Calculated properties

initially bare amorphous InGaZnO4, after adsorbing 3.4 HF per nm² (1.16 nm² cell) was studied in r2SCAN+rVV10 (remark: a rebuilt layer, which a real surface needn't reach; from a provisional projection; one patch of a glass that a learned potential made), where its baseline mean ICOHP per surviving In–O back bond, prior to modification, surface In that goes on to bond 2 added F equals -4.02 eV and its ⟨ICOHP⟩ of intact In–O backbonds, after modification, surface In with 2 added F equals -3.39 eV.
Within PBEsol ΔSCF on r2SCAN+rVV10 geometries, a surface In atom (bonded to 5 O, and to N of the adsorbate; 1.5 Å below the adsorbate-free surface's top heavy atom) beside the adsorbed product of the step O-H* + Ta(NMe2)5 → O-Ta(NMe2)4* + HNMe2 on hydroxylated bixbyite In2O3(111), with 3.4 bridging OH per nm² (coverage 0.56 per nm²) (remark: its lab check passed, but had no case like this; the product may have lower forms) is found to have an In 3d5/2 relative binding energy (substrate line set to zero) of 0.08 eV.
An O atom (bonded to 3 Ga at 1.82 to 1.95 Å) in amorphous In-Ga oxide (In:Ga = 1:2) (defect-free, quenched sample 7) was studied in LAK on r2SCAN geometries (remark: such values missed their lab check; a learned potential made the glass), where its ¹⁷O C_Q equals 5.07 MHz.
Within r2SCAN molecular dynamics, one impact of a neutral 25 eV Ar atom on hydroxylated monoclinic HfO2(-111), with 2.3 terminal OH and 2.3 bridging OH per nm², after 4.6 exchanges per nm² of OH for Cl (incident along the normal, aimed at a point 0.1 Å from the highest Hf atom, on a line that passes 1.97 Å from Cl 1.2 Å above the top and 0.10 Å from Hf 0.3 Å below the top, slab at 0 K, at the moment of the greatest force on the projectile) (remark: one trajectory, not a mean) is found to have a force acting on the projectile of 62.1 eV/Å, a nearest-neighbour projectile–Hf separation d_NN of 1.61 angstrom and a projectile position along the inward surface normal, with the highest host atom as zero of -1.24 angstrom.
the reaction Ru(acac)3(g) + 3 Al(C2H5)3(g) → RuAl(s) + 2 Al(C2H5)2(acac)(g) + 3/4 CHCCCH(g) + 5 C2H4(g) + 2 CO(g) + 21/4 H2(g) (acac: acetylacetonate) was studied in rev-vdW-DF2 (remark: this method missed its lab check, putting depositions too far uphill), where its reaction energy (electronic) equals 4.85 eV, its Gibbs reaction energy at 200 °C, all gases at 1 bar each equals -3.67 eV, its Gibbs reaction energy at 300 °C, all gases at 1 bar each equals -5.14 eV and its Gibbs reaction energy at 400 °C, all gases at 1 bar each equals -6.61 eV.
Within PBEsol on r2SCAN geometries, Znᵢ diffusion in tungsten carbide in P6̄m2 (remark: not checked against measurements) is found to have a barrier to migration parallel to the (001) plane of 2.81 eV, an upper bound on the barrier to 3D long-range migration, E_m of 5.68 eV and a solution energy at the highest saddle point, relative to bulk Zn of 10.16 eV.
An O atom (bonded to 1 In and 4 Zn at 2.02 to 2.28 Å) in amorphous InZnO_x (In/Zn = 1/5) (defect-free, quenched sample 5) was studied in r2SCAN with semicore states (remark: such values missed their lab check; a learned potential made the glass; the sign means little, as η is near 1), where its ¹⁷O C_Q equals -1.54 MHz.
Within ωB97M-V//r2SCAN+rVV10, the reaction Al(SCH3)2* + F* → Al vacancy + AlF(SCH3)2(g) at a top Al atom (originally bonded to 3 O and 3 F) on fluorinated α-Al₂O₃(0001) with 15.3 F/nm² (1.37 nm² cell) (remark: not checked against measurements; a state may be metastable) is found to have an energy required for desorption of the etch product of 2.70 eV.